| Formula | Space group | System | Theory | Remark | Result |
|---|---|---|---|---|---|
| cesium niobium iodide (Cs2NbI6) | Fm-3m | - | SCAN+rVV10 | doubtful: a missing or small moment may come from starting with too little spin, or none | density of states within about 0.2 eV of the Fermi level 1.147 states/eV per atom |
| NiIrCu6 | P4/mmm | +1% biaxial strain in the (001) plane | SOGGA | - | density of states within about 0.2 eV of the Fermi level 0.710 states/eV per atom; energy relative to the unstrained cell 0.320 meV/atom; mean in-plane stress, positive in tension 0.635 GPa |
| potassium tungsten fluoride (K2WF6) | P-62m | - | PBEsol+SOC | - | density of states within about 0.2 eV of the Fermi level 0.613 states/eV per atom |
| Nb-Co-Zn compound Nb5CoZn4 | P4/mmm | - | GGA-PBEsol | - | density of states within about 0.2 eV of the Fermi level 0.670 states/eV per atom; spin polarisation near the Fermi level 3.47 %; shear modulus (Hill average) 68.25 GPa; Young's modulus (Hill average) 180.1 GPa; elastic constant C11 256.4 GPa; elastic constant C12 102.8 GPa |
| DyCu2Si2 | I4/mmm | -1% uniaxial strain along [001] | PBEsol+SOC | doubtful: the cells may be in different spin or electronic states, so their differences needn't come from the stated change | density of states within about 0.2 eV of the Fermi level 1.590 states/eV per atom; largest orbital moment on one atom, in size 2.829 μB |
| AuBiOS | Cmme | - | GGA-PBEsol | - | density of states within about 0.2 eV of the Fermi level 0.044 states/eV per atom |
| vanadium nickel selenide (VNi3Se4) | P-42m | biaxial ε∥ = -1%, (001) plane | r²SCAN | - | density of states within about 0.2 eV of the Fermi level 1.019 states/eV per atom; energy relative to the unstrained cell 0.898 meV/atom; mean in-plane stress, positive in tension -0.813 GPa |
| Nb-Cr compound Nb3Cr2 | P4/mmm | - | WC | - | density of states within about 0.2 eV of the Fermi level 0.986 states/eV per atom |
| Ba-Sr-Au compound BaSrAu3 | Amm2 | under an applied pressure of 4 GPa | PBEsol+D3(BJ) | - | density of states within about 0.2 eV of the Fermi level 0.443 states/eV per atom |
| TiPt2Se3Te3 | P31m | biaxial ε∥ = +1.2%, (0001) plane | r²SCAN-L | - | density of states within about 0.2 eV of the Fermi level 0.129 states/eV per atom |
| Hf2ReS3Se3 | Cm | under biaxial strain of +1% in the (001) plane, other dimensions fixed | HSE06+D3(BJ) | - | density of states within about 0.2 eV of the Fermi level 0.106 states/eV per atom; energy relative to the unstrained cell 1.666 meV/atom; mean in-plane stress, positive in tension 1.277 GPa |
| titanium selenide (Ti2Se3) | P21/m | - | HLE17 | doubtful: the average over energy may be far from the value at the Fermi level itself, and can even change the other way | density of states within about 0.2 eV of the Fermi level 0.543 states/eV per atom |
| gold silver indium antimonide (Au3AgIn3Sb2) | I-4m2 | under biaxial strain of -3% in the (110) plane, other dimensions fixed | r²SCAN+SOC | - | density of states within about 0.2 eV of the Fermi level 0.270 states/eV per atom |
| CrB-type NbB | Cmcm | biaxial ε∥ = +1.5%, (001) plane | r²SCAN | - | density of states within about 0.2 eV of the Fermi level 0.244 states/eV per atom; mean Fermi velocity 5.901 10⁵ m/s; energy relative to the unstrained cell 8.804 meV/atom; mean in-plane stress, positive in tension 8.117 GPa |
| magnesium lanthanum nitride (MgLa3N) | Pmmm | biaxial ε∥ = -2%, (010) plane | v2-sregTM | - | density of states within about 0.2 eV of the Fermi level 1.037 states/eV per atom |
| Mg-Hf-Nb-Ag compound MgHfNbAg | P4mm | - | optB88-vdW | - | density of states within about 0.2 eV of the Fermi level 0.737 states/eV per atom; mean Fermi velocity 3.566 10⁵ m/s |